Computed values

Crystal & Space group & System & Theory & Work function [eV] \\
\hline
BaSn$_{3}$ & P6$_{3}$/mmc & (10-10) slab & r²SCAN & 2.6 \\
Co$_{2}$FeMn & Fm-3m & (210) slab & r²SCAN & 4.1 \\
GaHf$_{3}$N & Cmcm & (011) slab & r²SCAN & 3.7 \\
W2Si & Fddd & (013) surface & r²SCAN+rVV10 & 4.7 \\